DFT results

DFT (LDA) run on Cd3Zn3Se2Te4 [P3m1, No. 156], Hg replacing Cd (site 1 of 3), 1 in every 12 substituted finished: calculated ε(lowest unoccupied) − ε(highest occupied) = 0.099 eV
DFT-r2SCAN run on Na10SrSn12 [I-43m, No. 217], neutral antisite Na on the Sn sublattice, simulation box of 46 atoms finished: average nearest-neighbor outward relaxation at the defect site = 0.219 angstrom, maximum displacement of a host atom from its unrelaxed position = 0.835 angstrom
WC run on Sr2PtZn7 [P-4m2, No. 115], neutral Zn-site vacancy (site 5 of 5), 30-atom supercell, elemental reference states (remark: doubtful: it includes the strain energy of another functional's geometry) finished: defect formation energy = 0.93 eV
DFT-r2SCAN run on ordered HgS0.25Se0.75 [Pmm2, No. 25] finished: a-axis length = 4.324 angstrom, b = 8.660 angstrom, cell parameter along the c axis = 6.119 angstrom